Computed values

Within TM, WMoSSe3 (P2_1/m, no. 11) (remark: doubtful: it includes the strain energy of another functional's geometry) is found to have a ΔHf of -0.7 eV/atom. A C_Ga center in Ga2S2Te (I4_1md, no. 109) (1 out of 16) was studied in r²SCAN+rVV10, where its calculated max. energy gap near EF equals 0.699 eV and its calculated gap between the highest occupied and lowest unoccupied levels equals 0.699 eV. A (100)-oriented surface of Pt4Pd4Zn intermetallic (I4/mmm, no. 139) (8.2-Å-thick slab) was studied in vdW-DF2 (remark: doubtful: it includes the strain energy of another functional's geometry), where its surface energy σ equals 1.3 J/m2. Within DFT-PBEsol, a Te_Se center (site 1 of 2) in a sheet of In2SSe2 (1 out of 8) is found to have an ionization potential (IP) of 5.7 eV. Within DFT-r2SCAN, a (101)-oriented surface of V2Ir3Zn intermetallic (P4/mmm, no. 123) (10.7-Å-thick slab) is found to have a mean nearest-neighbour distance of 2.499 angstrom, a film thickness t from the outermost nuclear positions of 9.710 angstrom and a separation of the closest pair of atoms of 2.358 angstrom. A Ba_Sr center in strontium rhodium boride (SrRh2B2) (Fddd, no. 70) (1 out of 8) was studied in DFT-r2SCAN, where its energy of substitution equals 0.7 eV. calcium cobalt fluoride (CaCoF5) (C2/c, no. 15) was studied in HSE12 (remark: not the ground state), where its calculated max. energy gap near EF equals 4.949 eV, its calculated gap between the highest occupied and lowest unoccupied levels equals 4.949 eV and its largest on-site spin moment equals 3.366 μB. calcium aluminum gallium oxide (Ca4AlGa3O10) (C2, no. 5) was studied in MACE-MPA-0+D3(BJ) (machine-learned potential), where its ΔHf equals -2.8 eV/atom. Within revTPSS, a (100)-oriented surface of LiMgBN2 (I-4m2, no. 119) (15.1-Å-thick slab) is found to have an EA of 2.0 eV. Within DFT (LDA), the (100) surface of Pu2Rh2In (P4/mbm) (11.1 Å film) is found to have a WF of 3.4 eV. Within DFT-r2SCAN, Ca4H7F (P-43m, no. 215) is found to have a ΔHf of -1.1 eV/atom. A (101)-oriented surface of magnesium indium selenide (I-42m, no. 121) (15.5-Å-thick slab) was studied in DFT-HSE06, where its calculated band-gap energy equals 1.9 eV.